Calculated properties

When tetrakis(dimethylamido)hafnium adsorbed on a full inhibitor layer of butyl(dimethylamino)dimethylsilane (bound by SiMe2(nBu)(NMe2) + H* → SiC6H15* + C2H7N; 2.5 per nm²), less one molecule per cell, on amorphous HfO<sub>2</sub> surface with an OH density of 6.7 nm⁻² (1.19 nm² surface unit cell) is calculated with optB88-vdW//r²SCAN+rVV10 (remark: not checked against measurements; includes a rearrangement of the surface; one patch of a glass that a learned potential made), the molecular adsorption energy (negative if bound) is -0.83 eV.